First-principles data

formula, case, method, remark, "core-level F 1s binding energy (from the vacuum level of the adsorbate-free surface, calibrated to one measured line) [eV]"
clean Si(100)-p(2×2) with buckled dimers, "F atom (bonded to Si of the surface; one of 2 alike) of reacted F2 (split into 2 × F (on Si)), surface coverage 0.85 nm⁻²", r2SCAN ΔSCF on r2SCAN+rVV10 geometries, other products may be lower, 690.42